DFT results

LAK on r²SCAN geometries predicts that a Ga atom (bonded to 5 O at 1.86 to 2.29 Å) in amorphous phase of InGaZnO4 (3 K/ps quench) (quenched, defect-free, sample ID 1) (remark: such values missed their lab check; a learned potential made the glass) has a ⁷¹Ga quadrupole coupling constant (C_Q) of 13.9 MHz.